Calculated properties

InGaZnO4 in the amorphous phase, Zn atom (with a share of the trapped electrons; neighbours O at 2.08, 2.08, 2.08 and 2.30 Å; nearest metal Zn at 2.53 Å; 1.79 Å from the defect) at an O vacancy holding one H (charge -1; as H on metal; the missing O was bonded to 3 In and 1 Zn; nearest metals Zn at 1.5 Å, Zn at 1.7 Å, Zn at 1.8 Å, Zn at 2.4 Å and Zn at 3.2 Å) by LAK ΔSCF on r2SCAN geometries (remark: not checked against measurements; a learned potential made the glass; metals trap two of the electrons, and in HSE06 such forms are almost never as stable as charge +1; includes a lasting rearrangement of the glass; without the cell's charged background, about 0.2 eV higher per unit of positive charge) → ΔBE(Zn 2p) relative to the Zn mean in the defect-free film -0.05 eV